Simulation summary

SbInO$_3$ in Cm, No. 8 / MACE-MPA-0 (machine-learned potential) / frequency of the lowest Γ-point optical mode (negative values denote imaginary frequencies): 112.3 1/cm
FePd$_2$Ga in P4/mmm, No. 123 / PBEsol / frequency of the lowest Γ-point optical mode (negative values denote imaginary frequencies): 91.65 1/cm
Sc2NiGa in P4/mmm / MACE-MPA-0 (machine-learned potential) / frequency of the lowest Γ-point optical mode (negative values denote imaginary frequencies): 92.89 1/cm
SrCoF$_4$ in Cmcm, No. 63 / PET-OMat-S (machine-learned potential) / frequency of the lowest Γ-point optical mode (negative values denote imaginary frequencies): -125.2 1/cm
HfZnGa in P63/mmc / PET-OMat-S (machine-learned potential) / frequency of the lowest Γ-point optical mode (negative values denote imaginary frequencies): 51.11 1/cm
L10 CoPt in P4/mmm, No. 123 / MACE-MPA-0 (machine-learned potential) / frequency of the lowest Γ-point optical mode (negative values denote imaginary frequencies): 146.9 1/cm
Ti2TaMoRh2 in P4mm / PET-OMat-S (machine-learned potential) / frequency of the lowest Γ-point optical mode (negative values denote imaginary frequencies): 62.47 1/cm
TaW$_2$SiGe in Pmc2$_1$, No. 26 / PET-MAD-S 1.6 (machine-learned potential) / frequency of the lowest Γ-point optical mode (negative values denote imaginary frequencies): -35.38 1/cm